DFT results

formula, case, method, remark, "E_seg^FS (substitutional site in bulk Cu → most stable site on either fracture surface, negative = bound) [eV]"
ruthenium at a Σ = 7 (111) twist boundary in an fcc copper bicrystal, one impurity atom per 1.16 nm², DFT (r2SCAN), not checked against measurements, 0.11